r²SCAN-D4//ωB97X-D3(BJ) gives gaseous CBrI (name: bromoiodomethylene) an adiabatic IE of 8.25 eV. B2GP-PLYP-D3(BJ)//ωB97X-D3(BJ) gives gaseous SO3 (name: sulfur trioxide) (remark: not checked against measurements) an adiabatic IE of 12.97 eV, an EA_v of 0.59 eV and a vertical detachment energy (VDE) of the anion of 3.40 eV. ωB97M-V//ωB97X-D3(BJ) predicts that gaseous Zr(SMe)3 (name: tris(methanethiolato)zirconium) (remark: not checked against measurements) has an adiabatic ionization potential with rearrangement of the cation of 6.30 eV. CCSD(T)//ωB97X-D3(BJ) predicts that gaseous TiBr3 (name: titanium tribromide) (remark: not checked against measurements; a large triples correction) has an adiabatic IE of 8.50 eV. ωB97M-V//ωB97X-D3(BJ) predicts that gaseous WO(OMe) (name: methoxooxotungsten) (remark: not checked against measurements; a ground state's spin is unsure) has an adiabatic IE of 7.74 eV, an EA_ad of 1.51 eV and a vertical detachment energy (VDE) of the anion of 1.63 eV. ωB97M-V//ωB97X-D3(BJ) gives gaseous Ge(OAc) (name: (acetato)germanium) (remark: not checked against measurements) an adiabatic IE of 6.68 eV. B2GP-PLYP-D3(BJ)//ωB97X-D3(BJ) predicts that gaseous TaO2Cl (name: chlorodioxotantalum) (remark: not checked against measurements) has an adiabatic IE of 10.63 eV, an EA_v of 2.52 eV, an EA_ad of 2.68 eV and a vertical detachment energy (VDE) of the anion of 2.84 eV. CCSD(T)//ωB97X-D3(BJ) gives gaseous CF2CFCF2 (name: pentafluoroallyl radical) an adiabatic IE of 7.85 eV and an EA_ad of 1.51 eV. r²SCAN-D4//ωB97X-D3(BJ) predicts that gaseous AlMe2(NEtMe) (name: (ethylmethylamido)dimethylaluminium) (remark: not checked against measurements) has an adiabatic IE of 7.34 eV. ωB97M-V//ωB97X-D3(BJ) predicts that gaseous GaBr2(py) (name: dibromo(pyridine)gallium) (remark: not checked against measurements) has an adiabatic IE of 5.95 eV. ωB97M-V//ωB97X-D3(BJ) predicts that gaseous SiH3SiH2SiH2SiH2 (remark: not checked against measurements) has an adiabatic ionization potential with rearrangement of the cation of 6.34 eV. ωB97M-V//ωB97X-D3(BJ) gives gaseous ScCl(OEt) (name: chloro(ethoxo)scandium) (remark: not checked against measurements) an adiabatic IE of 6.28 eV.